According to non-SCC DFTB (tight binding), a (110)-oriented surface of CSi2 [Imma, orthorhombic] (3.8-Å-thick slab) has a surface energy γ of 1.0 J/m^2.
According to DFT (LDA), a 2D slab of GeSb2Te4 (GST124) [R3m, rhombohedral] (1-layer) (remark: doubtful) has an ionization energy of 4.0 eV.
At the DFT (LDA) level, the (110) surface of HfTi3 [P4/mmm] (10.6 Å film) shows a workfunction of 3.5 eV.
At the DFT-PBEsol level, Al4GaTl3 [R-3m, rhombohedral] shows an average volume per atom of 22 Å3/atom.
At the DFT-PBEsol level, Al2AgNi [R-3m, rhombohedral] shows a density of states within about 0.2 eV of the Fermi energy of 0.372 states/eV per atom and an average electron speed at the Fermi level of 7.243 10⁵ m/s.
At the DFT-r2SCAN level, the N_{O} defect (site 2 of 3) in Zr2LaNaO6 [Imm2, orthorhombic] (on 1 of 18 sublattice sites) shows a net magnetic moment of the simulation cell (spin only) of 1 Bohr magnetons and a max. atomic spin moment m_s of 0.559 Bohr magnetons.
At the MACE-MPA-0+D3(BJ) (machine-learned potential) level, HfZr2TiSO7 [C2] (remark: doubtful: the cell and its end members may not have kept one structure) shows an energy relative to the composition-weighted average of HfZr2TiO8 and HfZr2TiS8 in their C222 forms of 106.0 meV atom⁻¹.
According to DFT-PBE, C substituting for Ge (next to 2 Si and 2 Sn) in SnSi2Ge3 [Cm] (under +2.4% of biaxial strain in the (001) plane, 1 in 15) has an a-axis lattice constant of 6.963 Å, a unit-cell edge length b of 12.58 Å, a unit-cell parameter c of 4.194 Å, an average distance from the dopant site to its 4 nearest neighbors of 2.156 Å and a relative change in volume per atom of -2.627 %.
When Si (Fd-3m) is measured, the band gap is 1.12 eV (cubic, 298 K). According to B3LYP, silicon-I has a calculated band gap E_g of 1.9 eV.
According to DFT-PBE, AlGaS3 [Cm, monoclinic] (remark: doubtful: it includes the strain energy of another functional's geometry) has a heat of formation of -0.8 eV atom⁻¹.
At the DFT (LDA) level, the W_{Zr} defect (6-fold site) in Ru2Zr4N [Fd-3m, cubic] (on 1 of 16 sublattice sites) (remark: doubtful: it includes the strain energy of another functional's geometry) shows a substitution energy E_sub of 0.8 eV.
At the DFT (LDA) level, Al2GaSbAs2 [F222, orthorhombic] shows a m_h* (harmonic average over directions) of 0.109 mₑ.
At the DFT-PBEsol level, the V_{N}^× defect in CrN (chromium mononitride) [I4/mmm, tetragonal] (supercell of 32 atoms) shows an average outward displacement of the defect's nearest neighbors of -0.018 Å and a largest displacement of a host atom of 0.032 Å.
According to rev-vdW-DF2, the V_{Mo}^× defect in MoWSSe3 [P3m1, trigonal] (supercell of 24 atoms) has a calculated maximum gap around the Fermi energy of 0.312 eV and a calculated gap between the highest occupied and lowest unoccupied levels of 0.000 eV.
According to PET-OMat-S (machine-learned potential), PdNiCo10Fe2Mn2 [I4/mmm, tetragonal] has an aggregate shear-wave velocity V_S of 2.962 km/s and a Debye temperature Θ_D from the average sound velocity of 434.0 K.
According to DFT-HSE06, ErVO4 (erbium orthovanadate) [I4_1/amd, tetragonal] has a calculated band gap E_g of 0.0 eV.